First-principles data

Formula, Case, Method, Remark, E_vac − E_VBM at the surface closest to the dopants [eV], Ionisation potential of the surface furthest from the dopants [eV], Electron affinity of the surface near the dopants [eV], Electron affinity of the far surface [eV], Computed bandgap (counting any surface states) [eV]
"anatase TiO2 (101) (bulk I41/amd, free-standing slab, 6 cation layers)", "1 La_Ti and 1 H_i in a bare 2×1 cell of 39 Å², dopants in the first cation layer", r²SCAN+rVV10, not checked against measurements; the k-mesh can miss a band edge, 5.39, 7.68, 2.78, 5.07, 2.61